Simulation summary

LDA on r²SCAN+rVV10 geometries run on free-standing α-Ga2O3(10-10) slab (corundum, R-3c) with 10 cation layers, indexed on a 5.0 × 5.0 × 13.4 Å cell, with 7 H2O taken up on each face per 67 Å² cell (remark: the same calculation in r2SCAN+rVV10 missed its lab check) finished: surface energy (mean of both faces, relative to the crystal and free H2O at 0 K) = -1.04 J/m², energy change from the bare film (per H2O taken up, negative if favorable) = -1.735 eV